{"formula": "gas-phase reaction ZnMeBr → ZnBr + Me", "xc": "a collision-limit estimate on CCSD(T)//PBE0-D3(BJ)", "remark": "not checked against measurements", "log10 of the upper-bound first-order rate constant (s⁻¹) in the high-pressure limit at 200 °C": -17.7, "log10 of the upper-bound first-order rate constant (s⁻¹) in the high-pressure limit at 300 °C": -11.4, "log10 of the upper-bound first-order rate constant (s⁻¹) in the high-pressure limit at 400 °C": -7.1}
{"formula": "gas-phase reaction CoMe(CO)4 → CoMe(CO)3 + CO", "xc": "a collision-limit estimate on r²SCAN-D4//PBE0-D3(BJ)", "remark": "not checked against measurements; a ground state's spin is unsure", "log10 of the upper-bound first-order rate constant (s⁻¹) in the high-pressure limit at 200 °C": 1.8, "log10 of the upper-bound first-order rate constant (s⁻¹) in the high-pressure limit at 300 °C": 4.7, "log10 of the upper-bound first-order rate constant (s⁻¹) in the high-pressure limit at 400 °C": 6.8}
{"formula": "gas-phase reaction AlCl2(Me-amd) → AlCl(Me-amd) + Cl", "case": "Me-amd: N,N'-dimethylacetamidinato", "xc": "a collision-limit estimate on CCSD(T)//PBE0-D3(BJ)", "remark": "not checked against measurements; a structure keeps a stray imaginary mode", "log10 of the upper-bound first-order rate constant (s⁻¹) in the high-pressure limit at 200 °C": -39.9, "log10 of the upper-bound first-order rate constant (s⁻¹) in the high-pressure limit at 300 °C": -29.9, "log10 of the upper-bound first-order rate constant (s⁻¹) in the high-pressure limit at 400 °C": -23.0}
{"formula": "gas-phase reaction BiMe2I → BiMe2 + I", "xc": "a collision-limit estimate on ωB97M(2)//PBE0-D3(BJ)", "remark": "not checked against measurements", "log10 of the upper-bound first-order rate constant (s⁻¹) in the high-pressure limit at 200 °C": -8.5, "log10 of the upper-bound first-order rate constant (s⁻¹) in the high-pressure limit at 300 °C": -4.2, "log10 of the upper-bound first-order rate constant (s⁻¹) in the high-pressure limit at 400 °C": -1.2}
{"formula": "gas-phase reaction HfCp2(OtBu)2 → HfCp2(OtBu) + OtBu", "xc": "a collision-limit estimate on ωB97M(2)//PBE0-D3(BJ)", "remark": "not checked against measurements", "log10 of the upper-bound first-order rate constant (s⁻¹) in the high-pressure limit at 200 °C": -26.6, "log10 of the upper-bound first-order rate constant (s⁻¹) in the high-pressure limit at 300 °C": -18.3, "log10 of the upper-bound first-order rate constant (s⁻¹) in the high-pressure limit at 400 °C": -12.5}
{"formula": "gas-phase reaction Mo(NEtMe)5 → Mo(NEtMe)4 + NEtMe", "xc": "a collision-limit estimate on r²SCAN-D4//PBE0-D3(BJ)", "remark": "not checked against measurements", "log10 of the upper-bound first-order rate constant (s⁻¹) in the high-pressure limit at 200 °C": 6.0, "log10 of the upper-bound first-order rate constant (s⁻¹) in the high-pressure limit at 300 °C": 8.4, "log10 of the upper-bound first-order rate constant (s⁻¹) in the high-pressure limit at 400 °C": 10.1}
{"formula": "gas-phase reaction AsEt2 → AsEt + Et", "xc": "a collision-limit estimate on r²SCAN-D4//PBE0-D3(BJ)", "remark": "not checked against measurements", "log10 of the upper-bound first-order rate constant (s⁻¹) in the high-pressure limit at 200 °C": -4.7, "log10 of the upper-bound first-order rate constant (s⁻¹) in the high-pressure limit at 300 °C": -0.4, "log10 of the upper-bound first-order rate constant (s⁻¹) in the high-pressure limit at 400 °C": 2.6}
{"formula": "gas-phase reaction SnMe2(NMe2)2 → SnMe2(NMe2) + NMe2", "xc": "a collision-limit estimate on ωB97M(2)//PBE0-D3(BJ)", "remark": "not checked against measurements", "log10 of the upper-bound first-order rate constant (s⁻¹) in the high-pressure limit at 200 °C": -9.0, "log10 of the upper-bound first-order rate constant (s⁻¹) in the high-pressure limit at 300 °C": -4.0, "log10 of the upper-bound first-order rate constant (s⁻¹) in the high-pressure limit at 400 °C": -0.5}